Task: estimate the DFT (r2SCAN) result for magnesium atom in place of scandium at the Σ5 [001](310) symmetric tilt grain boundary in L12 Al3Sc (replacing Sc at the most open boundary site, coverage of one solute atom per 1.06 nm²) (remark: not checked against measurements).
Answer: segregation energy from a substitutional site in bulk Al3Sc (negative if bound) -0.51 eV